First-principles data

We ran MACE-MPA-0 (machine-learned potential) on AcLuS₃ in Cmcm and found that its formation energy is -2.17 eV/atom.

We ran DFT-PBEsol on Rb₂KTlBr₄ in P2/m and found that its formation energy is -1.61 eV/atom.

We ran DFT-PBEsol on Y2Ag2Ga in Cmmm and found that its formation energy is -0.41 eV/atom.

We ran r2SCAN+rVV10 on AgCuMgSiTe₄ in I4̄ and found that its formation energy is -0.30 eV/atom.